Simulation summary

PBE+U gives YCrF7 (P21) a ΔH_f of -3.5 eV/atom.

PBE+D3 gives B4NP3 (Pmm2) (remark: doubtful: it includes the strain energy of another functional's geometry) a ΔH_f of -0.4 eV/atom.